Calculated properties

At the r²SCAN level, tetragonal In2AsBi (space group P-4m2) (keeping the In2AsSb lattice) shows a N(E) within ~0.2 eV of EF of 0.384 states/eV per atom and a mean Fermi velocity ⟨vF⟩ of 10.44 10⁵ m/s. At the GGA-PBE level, rhombohedral FeCr3Si4 (space group R3) (+3.6% (0001) biaxial strain, out-of-plane dimension fixed) shows a N(E) within ~0.2 eV of EF of 0.796 states/eV per atom, a spin polarization near EF of -2.30 %, a maximum local spin moment of 1.013 Bohr magnetons and a mean biaxial stress (tension positive) of 14.09 GPa. According to GGA-PBEsol, SrAg2Si2 (space group I4/mmm) (-2% biaxial strain in the (001) plane) has a N(E) within ~0.2 eV of EF of 0.273 states/eV per atom, a strain energy of 6.172 meV atom⁻¹ and a mean biaxial stress (tension positive) of -2.689 GPa. At the GGA-PBEsol level, monoclinic AlCd2Pd (space group Pm) shows a N(E) within ~0.2 eV of EF of 0.355 states/eV per atom. At the WC level, hexagonal Zn2Th (space group P6/mmm) (shear strain of +1.2% between the [1-100] and [11-20] directions) shows a N(E) within ~0.2 eV of EF of 1.104 states/eV per atom. According to rSCAN, trigonal PdTeSe (space group P3m1) (+3% (0001) biaxial strain, out-of-plane dimension fixed) has a N(E) within ~0.2 eV of EF of 0.420 states/eV per atom. At the GGA-PBEsol level, ZrPtSi4 (space group Amm2) (at 3 GPa) shows a N(E) within ~0.2 eV of EF of 0.460 states/eV per atom. According to GGA-PBE, trigonal Cd2NF (space group P-3m1) has a N(E) within ~0.2 eV of EF of 0.200 states/eV per atom and a mean Fermi velocity ⟨vF⟩ of 2.030 10⁵ m/s. At the LAK level, tetragonal NiCoFe2 (space group P4/mmm) ([001] axis strained uniaxially by -0.5%) shows a N(E) within ~0.2 eV of EF of 0.879 states/eV per atom, a mean Fermi velocity ⟨vF⟩ of 3.364 10⁵ m/s, a spin polarization near EF of -70.89 % and a maximum local spin moment of 3.022 Bohr magnetons. At the GGA-PBE level, tetragonal Zr2NS (space group P4/mmm) shows a N(E) within ~0.2 eV of EF of 0.546 states/eV per atom and a mean Fermi velocity ⟨vF⟩ of 7.796 10⁵ m/s. At the GGA-PBEsol level, hexagonal Pt3Ru5 (space group P-6m2) ((0001)-plane biaxial strain: +2%) shows a N(E) within ~0.2 eV of EF of 1.152 states/eV per atom, a strain energy of 19.02 meV atom⁻¹ and a mean biaxial stress (tension positive) of 10.33 GPa. At the WC level, tetragonal Re2CsP2 (space group I4/mmm) shows a N(E) within ~0.2 eV of EF of 0.723 states/eV per atom.